First-principles data

At the LAK on r2SCAN geometries level, S-substituted InAs (F-43m, 3.12% S occupancy on the As site, 5.6×10²⁰ cm⁻³) (without spin-orbit coupling, r2SCAN+rVV10 cell size and shape kept as before doping, periodically spaced neutral dopants) (remark: the same calculation in HSE06 missed its lab check) shows a band-filling shift of the absorption edge for as many electrons in the rigid bands of the dopant-free host of 1.291 eV, an optical mass m_opt of the unperturbed host bands filled to the same electron concentration of 0.251 m₀ and an unscreened free-carrier plasma energy from rigid filling of the undoped host's conduction bands to the same electron concentration of 1.75 eV.